First-principles data

Task: estimate the r2SCAN+U result for hexagonal potassium cobalt formate (KCo(HCO2)3) in P6_322, #182 (remark: without LO-TO splitting).
Answer: maximum zone-center phonon frequency (no LO-TO splitting) 3034 cm⁻¹

Q: What does r2SCAN+rVV10 give for orthorhombic Hf2Sb2S7 in Imm2, #44 (remark: has imaginary modes; without LO-TO splitting)?
A: The maximum zone-center phonon frequency (no LO-TO splitting) is 377 cm⁻¹.

Q: What does r2SCAN+rVV10 give for monoclinic arsenic triselenide (As2Se3) in P2_1/m, #11 (remark: has imaginary modes; without LO-TO splitting)?
A: The maximum zone-center phonon frequency (no LO-TO splitting) is 264 cm⁻¹.

Task: estimate the r2SCAN+rVV10 result for monoclinic Cd2AsCl2 in P2_1/c, #14 (remark: has imaginary modes; without LO-TO splitting).
Answer: maximum zone-center phonon frequency (no LO-TO splitting) 284 cm⁻¹